Simulation summary

HfTa2Ir9 (P4/mmm); r2SCAN; reflectance (450 nm) 57 %; reflectance (550 nm) 53 %; reflectance (633 nm) 50 %; reflectance (650 nm) 49 %